Simulation summary

Formula, Case, Functional, Remark, "Ea,des of the gaseous product at 250 °C (Arrhenius) [eV]", log10 of the desorption rate constant of the gaseous product in s⁻¹ at 250 °C
amorphous SiO2 with 4.1 OH per nm², "reaction OH* + FC6H4NH2 → C6H5FN* + H2O, 1.45 nm² cell, gas at 10 Pa", transition-state theory on ωB97M-V//r²SCAN+rVV10, not checked against measurements; one patch of a glass that a learned potential made; the slab has a lower form, 0.39, 12.2
amorphous Si₃N₄ with 4.3×10¹⁴ cm⁻² NH₂ and 4.3×10¹⁴ cm⁻² NH, "reaction N-H* + SnCl4 → N-SnCl3* + HCl, surface cell area 1.16 nm², p = 10 Pa", transition-state theory on ωB97M-V//r²SCAN+rVV10, not checked against measurements; its edge-sharing tetrahedra may be unusually reactive; one patch of a glass that a learned potential made; the slab has a lower form, 0.29, 12.1